DFT results

compound; system; theory; remark; result
an extra In atom in amorphous In2O3; Fermi level at mid-gap; DD-PBE0 on r2SCAN geometries; "not checked against measurements; a learned potential made the glass"; equilibrium charge state 3 e
clean W(110); C atom (bonded to 3 H and N, and to W of the surface) of intact adsorbed Ta(NMe2)5, coverage 0.88 per nm²; PBEsol ΔSCF on r2SCAN+rVV10 geometries; "not checked against measurements; partly dissociated, with a bond stretched by over 18%; at best metastable, as a reacted form is lower"; C 1s BE shift (adsorbate-free surface WF added, ref. C bonded to 3 H and N in PDMAT gas) -0.44 eV